Computed values

[PET-MAD-S 1.6 (machine-learned potential)] orthorhombic Mg2Cd3S4Se (space group Imm2, orthorhombic): volume = 19.8 Å³ per atom
[PBEsol+DMFT] TiTaCo4Ir2 (space group Pmm2): largest lasting moment of a d shell in the paramagnet = 0.461 μB, largest instantaneous moment of a d shell = 1.594 μB, mass enhancement of the quasiparticles = 1.519
[DFT (LDA)] monoclinic SnMg4Te4Se (space group Cm, monoclinic) (remark: doubtful: it includes the strain energy of another functional's geometry): formation energy = -0.70 eV per atom
[PET-OMat-S (machine-learned potential)] tetragonal Pd6FeSb (space group P4/mmm, tetragonal): formation energy = -0.24 eV per atom
[SG4] tetragonal TaGeNi12Ga2 (space group I4/mmm, tetragonal): density of states within about 0.4 eV of the Fermi level = 0.785 states/eV per atom
[DFT (r2SCAN)] FeRh2In3 (space group P4/mmm) (remark: not the ground state): elastic constant C13 = 114.1 GPa, elastic constant C33 = 169.4 GPa, elastic constant C44 = 76.05 GPa, largest spin moment on one atom = 2.708 μB, Poisson's ratio (Hill average) = 0.361
[MACE-MPA-0 (machine-learned potential)] tetragonal Bi3PtRh4La2 (space group P-4m2, tetragonal): shear modulus (Hill average) = 20.38 GPa, Young's modulus (Hill average) = 56.95 GPa, elastic constant C11 = 110.0 GPa, elastic constant C12 = 84.93 GPa, elastic constant C13 = 80.05 GPa, elastic constant C33 = 120.2 GPa
[EAM (force field)] tetragonal Au4Ti (space group I4/m, tetragonal), under biaxial strain of +2% in the (001) plane: energy relative to the unstrained cell = 2.344 meV/atom, mean in-plane stress, positive in tension = 0.982 GPa
[DFT (r2SCAN)] monoclinic Ta2Sc3Y3O14 (space group C2, monoclinic): computed band gap = 4.00 eV
[DFT (r2SCAN)] orthorhombic PbGa3Ba4 (space group Pmm2, orthorhombic): volume = 37.2 Å³ per atom
[DFT (r2SCAN)] hexagonal FeNbAs (space group P-62m, hexagonal) (remark: not the ground state; doubtful: it relaxed to a cell whose proportions differ from the given one's by over 8%): formation energy = -0.38 eV per atom
[PET-OMat-S (machine-learned potential)] SnZrO3 (space group Amm2), +0.5% biaxial strain in the (010) plane: volume = 15.0 Å³ per atom